bixbyite yttrium oxide, yttrium monovacancy complexed with hydrogen at an interstitial site (V_Y–H_i), charge -2, C1 symmetry, local vibrational mode: the highest of 3 found about its light atoms, mainly a stretch of O-H; DFT (r2SCAN) (remark: the neighbours' giving way would lower it by roughly 1%); single-mode anharmonic fundamental ν01 3391 cm⁻¹; anharmonic wavenumber of the first overtone 6583 cm⁻¹; anharmonic v = 0 → 1 transition wavenumber on deuteration (H → D) 2507 cm⁻¹; anharmonic isotopic frequency ratio ν_H/νD 1.352; anharmonic frequency shift relative to the harmonic value -5.3 %
h-boron nitride (P6_3/mmc), oxygen substituting for nitrogen complexed with hydrogen at an interstitial site (O_N–H_i), at the measured lattice, charge 0, Cs symmetry, local vibrational mode: the only one, mainly a stretch of B-H; DFT (r2SCAN) (remark: the neighbours' giving way would lower it by roughly 1%); single-mode anharmonic fundamental ν01 2578 cm⁻¹; anharmonic wavenumber of the first overtone 5090 cm⁻¹; anharmonic v = 0 → 1 transition wavenumber on deuteration (H → D) 1904 cm⁻¹; anharmonic isotopic frequency ratio ν_H/νD 1.354; anharmonic frequency shift relative to the harmonic value -2.7 %
aluminum nitride (AlN), hydrogen at an interstitial site complexed with a nitrogen self-interstitial (H_i–N_i), charge +1, C1 symmetry, local vibrational mode: the highest of 4, mainly a stretch of N-H; DFT (r2SCAN); single-mode anharmonic fundamental ν01 2982 cm⁻¹; anharmonic wavenumber of the first overtone 5771 cm⁻¹; anharmonic v = 0 → 1 transition wavenumber on deuteration (H → D) 2212 cm⁻¹; anharmonic isotopic frequency ratio ν_H/νD 1.348; anharmonic frequency shift relative to the harmonic value -6.0 %
theta-alumina, aluminum monovacancy complexed with hydrogen at an interstitial site (V_Al–H_i), charge -2, Cs symmetry, local vibrational mode: the only one, mainly a stretch of O-H; DFT (r2SCAN); single-mode anharmonic fundamental ν01 3508 cm⁻¹; anharmonic wavenumber of the first overtone 6835 cm⁻¹; anharmonic v = 0 → 1 transition wavenumber on deuteration (H → D) 2588 cm⁻¹; anharmonic isotopic frequency ratio ν_H/νD 1.355; anharmonic frequency shift relative to the harmonic value -4.7 %